We ran r²SCAN on Ga-for-Si substitution at the abrupt interface of SiO$_2$ with (111)-oriented Si (incorporated dose: 1.95x10^14 at/cm2) (remark: a nearly equal site gives another shift; energies inside the insulator are largely the cost of charging the slab; an idealized interface; this method failed its lab check) and found that its energy relative to the main interface site (in place of Si, in the interior of Si) is 0.22 eV, its energy relative to the main interface site (in place of Si, in the sixth atomic layer of Si) is 0.17 eV, its energy relative to the main interface site (in place of Si, in the third atomic layer of Si) is 0.00 eV, its energy relative to the main interface site (in place of Si, in the second atomic layer of Si) is 0.07 eV, its energy relative to the main interface site (in place of Si, in the first atomic layer of Si) is 0.49 eV and its energy relative to the main interface site (in place of Si, in the interior of SiO2) is 5.01 eV.
When the P6$_3$mc CdS(10-10)/F-43m CdSe(100) heterointerface is calculated with r²SCAN+rVV10 with HSE06 band edges, the valence offset (film less substrate) is -0.58 eV and the conduction offset (film less substrate) is 0.22 eV.